RPBE//rev-vdW-DF2 gives the dissociation step *MoO(OH)Br₂ → *MoOBr₂ + *OH on the (321) facet of Mo (remark: further bonds break past the saddle) an activation barrier relative to the adsorbed reactant of 0.27 eV.

rev-vdW-DF2 predicts that the reaction Ru(CH2C(CH)CH2)(CO)3* → Ru(CO)3* + CH2C(CH)CH2* on Ru/Si-terminated CsCl-type RuSi(110) (remark: this method missed its lab check) has an activation barrier relative to the adsorbed reactant of 0.91 eV.